compound; space group; system; theory; IP [eV]
(010) La₃NPBi surface; P2₁/m, monoclinic; 4.3 Å film; PBEsol; 3.08
(001) plumbic oxide surface; Pnma, orthorhombic; 11.3 Å film; HSE06; 8.81
(112̄0) CuGeAsS surface; R3m, rhombohedral; 7.6 Å film; PBEsol; 5.02
IrAsTe; P21/c; (001) surface, 12.4 Å film; HSE06; 5.12